{"compound": "PbSe2", "space_group": "#205", "system": "Cl incorporated on the Se sublattice, 1 out of 16", "method": "HSE06", "calculated max. energy gap near EF [eV]": 1.061, "calculated energy of the lowest unoccupied state relative to the highest occupied state [eV]": 0.000}
{"compound": "Ga5Al3P2As6", "space_group": "#6", "system": "neutral vacancy on the Ga sublattice (site 2 of 5), 32-atom supercell", "method": "HSE06", "calculated max. energy gap near EF [eV]": 1.289, "calculated energy of the lowest unoccupied state relative to the highest occupied state [eV]": 0.000}
{"compound": "ScGeBiTe4", "system": "Sb incorporated on the Te sublattice (next to 3 Bi) in a sheet, 1 out of 16", "method": "r²SCAN", "calculated max. energy gap near EF [eV]": 1.100, "calculated energy of the lowest unoccupied state relative to the highest occupied state [eV]": 0.000}
{"compound": "YZn3N3", "space_group": "#194", "system": "As incorporated on the N sublattice (6-fold site), 1 out of 18", "method": "r²SCAN", "calculated max. energy gap near EF [eV]": 0.815, "calculated energy of the lowest unoccupied state relative to the highest occupied state [eV]": 0.815}